{"formula": "Br-substituted SrO-terminated tetragonal SrTiO3(001), initially bare, with 2.5 O per nm² each swapped for 2 Br", "case": "1.21 nm² cell", "xc": "r2SCAN+rVV10", "remark": "a rebuilt layer, which a real surface needn't reach; from a provisional projection", "⟨ICOHP⟩ of intact Sr–O back bonds, before modification, surface Sr sites taking up 2 added Br [eV]": -0.61, "avg. ICOHP (Sr–O back bonds, intact), after modification, surface Sr bound to 2 added Br [eV]": -0.62}